With ωB97M-V//ωB97X-D3(BJ), we obtain for gaseous V(SiH3)Cl3⁻ (anion of: trichloro(silyl)vanadium) a 2S+1 (ground state) of 3.
Calculations on gaseous IrCl⁺ (cation of: iridium monochloride) with ωB97M-V//ωB97X-D3(BJ) yield a 2S+1 (ground state) of 4.
With ωB97M-V//ωB97X-D3(BJ), we obtain for gaseous Zn(NHMe)⁺ (cation of: (methylamido)zinc) (remark: a ground state's spin is unsure; the ion is at best metastable) a 2S+1 (ground state) of 1.
With ωB97M-V//ωB97X-D3(BJ), we obtain for gaseous MoH⁻ (anion of: molybdenum monohydride) (remark: a ground state's spin is unsure) a 2S+1 (ground state) of 5.
With ωB97M-V//ωB97X-D3(BJ), we obtain for gaseous Cu(acac)(CNMe)⁺ (cation of: (acetylacetonato)(methyl isocyanide)copper) a 2S+1 (ground state) of 2.
With ωB97M-V//ωB97X-D3(BJ), we obtain for gaseous Ru(C2H4)(CO) (name: carbonyl(ethylene)ruthenium) (remark: a ground state's spin is unsure) a 2S+1 (ground state) of 1.
With ωB97M-V//ωB97X-D3(BJ), we obtain for gaseous TaF3(NH2)⁻ (anion of: amidotrifluorotantalum) a 2S+1 (ground state) of 1.
Calculations on gaseous Pt(EtCp)Me3 with ωB97M-V//PBE0-D3(BJ) yield a ground-state 2S+1 of 1.